{"compound": "InGaS2", "space_group": "P21/m", "system": "(010) surface, 9.2 Å film", "method": "DFT (PBEsol)", "surface energy per unit area [J m-2]": 0.31}
{"compound": "α-TiPt", "system": "(110) surface plane, 4.7-Å-thick slab", "method": "r2SCAN meta-GGA", "surface energy per unit area [J m-2]": 1.56}
{"compound": "Ti₂Co₃Al", "space_group": "#65", "system": "(100) surface plane, 8.2-Å-thick slab", "method": "r2SCAN meta-GGA", "remark": "doubtful", "surface energy per unit area [J m-2]": 2.38}
{"compound": "Sc₅In₂Al", "space_group": "#139", "system": "(100) surface plane, 4.5-Å-thick slab", "method": "HSE06 hybrid DFT", "remark": "doubtful: it includes the strain energy of another functional's geometry", "surface energy per unit area [J m-2]": 1.03}
{"compound": "TaW2", "space_group": "C2/m", "system": "(001) surface, 18.2 Å film", "method": "vdW-DF-cx", "remark": "doubtful: it includes the strain energy of another functional's geometry", "surface energy per unit area [J m-2]": 3.99}
{"compound": "SrCaMgAsSb", "space_group": "#36", "system": "(100) surface plane, 9.0-Å-thick slab", "method": "PET-MAD-S 1.6 (machine-learned potential)", "surface energy per unit area [J m-2]": 0.90}
{"compound": "Hf₂N₂Se", "space_group": "#194", "system": "(11-20) surface plane, 5.4-Å-thick slab", "method": "MS-PBEl", "remark": "doubtful: it includes the strain energy of another functional's geometry", "surface energy per unit area [J m-2]": 1.14}
{"compound": "ZrNiB4", "space_group": "Cmmm", "system": "(010) surface, 9.1 Å film", "method": "PET-OMat-S (machine-learned potential)", "surface energy per unit area [J m-2]": 2.52}